crystal	symmetry	theory	worst-axis resistivity scaling figure of merit ρ_0 × λ [×10⁻¹⁶ Ω m²]
As2Pt3	C2/c, monoclinic	DFT (r2SCAN)	22.1
Ag13Ga5	Pm, monoclinic	DFT (r2SCAN)	16.8
CuRh2Sr4Zn	P-6m2, hexagonal	r²SCAN+rVV10	38.6
Ag4Ca5Rh	P4/mmm, tetragonal	DFT (r2SCAN)	15.2